DFT results

PBEsol predicts that InB3N2Sb2 [P-4m2] has a computed bandgap energy of 0.00 eV.
LDA gives KLaGe2O6 [Imm2] a computed bandgap energy of 0.82 eV.
HSE06 gives MgInNO [Pmc21] a computed bandgap energy of 1.76 eV.
HSEsol gives LuCuSi [P6₃mc] (+3% biaxial strain in the (0001) plane) a computed bandgap energy of 0.00 eV.
HSE12s gives Mg2InSc3Cu6 [Immm] a computed bandgap energy of 0.00 eV.
PBEsol+D3 predicts that MgHg₄STe₄ [Imm2] has a computed bandgap energy of 0.00 eV.
AM05 predicts that RbCdYF6 [P312] has a computed bandgap energy of 5.24 eV.
PBEsol+D3(BJ) gives ZnAlAsS [R3m] (-3.6% biaxial strain in the (0001) plane) a computed bandgap energy of 1.13 eV.